Calculated properties

At the rev-vdW-DF2 level, a bilayer of GaSe-type In2SSe (S-In-In-Se from the bottom) on GaSe-type In2SSe (Se-In-In-S from the bottom) in AbbA CbbC stacking (sites lettered from the bottom, anions in capitals) (remark: not checked against measurements) shows a rigid-layer shear (C) mode frequency of 16.1 cm⁻¹ and a layer-breathing mode (LBM) frequency for rigid layers of 23.7 cm⁻¹.
At the optB88-vdW on rev-vdW-DF2 geometries level, an ordered monolayer of the sulfonic acid C10H5F17O3S (R-SO3H → RSO3* + ½ H2, R = 1H,1H,2H,2H-perfluorodecyl) on pristine (111) facet of Al (grafting density 3.63 molecules/nm², 1 per simulation cell) (remark: not checked against measurements; noisy by about 0.05 eV) shows a WF of the uncoated surface of 4.23 eV.
At the harmonic transition-state theory on RPBE//rev-vdW-DF2 level, the reaction Al(CH3CH(CH2)CH3)3Cl* + Cu* → Al(CH3CH(CH2)CH3)2Cl* + Cu(CH3CH(CH2)CH3)* on Al/Cu-terminated θ-CuAl2(101) (remark: only an estimate, as no saddle converged) shows a log10 k_fwd (s⁻¹ per site, unit coverages) at 200 °C of 7.7, a log10 k_fwd (s⁻¹ per site, unit coverages) at 300 °C of 8.7 and a log10 k_fwd (s⁻¹ per site, unit coverages) at 400 °C of 9.4.
At the HSE06 ΔSCF on r2SCAN+rVV10 geometries level, a Hf atom (in C12H28HfO4; bonded to 4 O, and to O of the surface) of reacted Hf(OiPr)4 (split into C9H21HfO3 (on O) and C3H7O (on Si)) on SiO2 (amorphous, Si-CH3 coverage 4.1 nm⁻²) (adsorbate coverage of 0.34 per nm²) (remark: its lab check passed, but had no case like this; one small patch, and a learned potential made the glass; its calibration, in a metal, may not carry over; other products may be lower; less sure for a transition metal in a compound) shows a Hf 4f7/2 binding energy (referenced to the vacuum level of the adsorbate-free surface, calibrated to one measured line) of 21.26 eV.
According to ωB97X-D3(BJ), the gas-phase proton-transfer reaction BHCl2 + H2 → BH2Cl + HCl has an entropy of activation at 298 K with respect to the free reactants (singlet channel, 1 bar standard state) of -109.5 J/(mol K) and a zero-point vibrational energy contribution to the enthalpy of activation from separated reactants along the singlet path of 13.7 kJ mol⁻¹.
According to r2SCAN+rVV10, polar orthorhombic (Pca21) HfO2 with Sc on 6.25% of the cation sites and compensating vacancies on 1.56% of the O sites ((001) film, -1% biaxial strain, Hf30Sc2O63 SQS cell, homogeneous polarization switching via Pbcm with O crossing the cation planes) (remark: not checked against measurements) has a ferroelectric switching barrier of 163.5 meV per formula unit, an energy difference between the reversed and initial states at fixed dopant positions of 1.7 meV per formula unit and a Psp (half the switching charge along c) of 67.0 μC/cm².
At the r²SCAN level, Co migration by the interstitial mechanism in rhombohedral LaAlO3 (space group R-3c) (path: the lowest for long-range travel, charge 0) (remark: rough, as the host's stress is far from linear; a rival form or path lies close; the supercell may bias an open shell's anisotropy; depends on the cell's size; not checked against measurements) shows a migration barrier at a hydrostatic volumetric strain of -1.5% of 1.566 eV and a migration barrier at a hydrostatic volumetric strain of +1.5% of 1.363 eV.
At the DD-PBE0 on HSE06 geometries level, the F_O-S_O associate in baddeleyite-type HfO2 (charge 0, spin 1/2, on the O site with 3 Hf at a mean 2.08 Å and the O site with 3 Hf at a mean 2.08 Å, about C1 symmetry, nucleus: Hf with 7 O at 2.05 to 2.27 Å, 3.49 Å from the atom with the most spin) (remark: hardly checked against measurements for such a metal; this charge is never the stable one; the orbital term is left out, and may be large; the isotropic part lacks core polarization) shows an A_iso(¹⁷⁷Hf) of 9.94 MHz and a dipolar ¹⁷⁷Hf hyperfine coupling constant T (A∥ = a_iso + 2T) of -0.38 MHz.